Simulation summary

Si₃Ge (space group P-4m2) in which Ti replaces 2.08% of the Si atoms (7.5×10²⁰ cm⁻³), ordered alloy, periodic array of neutral dopants, site beside 2 Si and 2 Ge, at the undoped r2SCAN lattice, no spin-orbit coupling | LAK on r2SCAN geometries (remark: not checked against measurements) | host-core-aligned shift of the valence band maximum (VBM) with doping -0.107 eV | unfolded weight at the valence band edge Ev 90 % | Ti-projected weight of the valence-band edge 13 % | doping-induced conduction band edge shift (aligned at the host cores) 0.049 eV | fraction of spectral weight preserved at the conduction band edge 88 % | proportion of the CBM wavefunction residing on Ti 1.9 %
amorphous In-Ga-O with In:Ga = 2:1, O atom (bonded to 4 In; 2.62 Å from the defect) at an O vacancy holding one H (charge +1; as H on metal; the missing O was bonded to 4 In; nearest metals In at 2.0 Å, In at 2.3 Å, In at 2.4 Å, In at 2.5 Å and In at 3.3 Å) | r²SCAN (remark: not checked against measurements; a learned potential made the glass; includes a lasting rearrangement of the glass; without the cell's charged background, about 0.2 eV higher per unit of positive charge; with the core hole its sign may differ) | initial-state contribution to the O 1s binding energy shift from the average over O atoms in the defect-free film -0.04 eV | O 1s BE shift (initial state only, same atom, defective minus pristine) 0.23 eV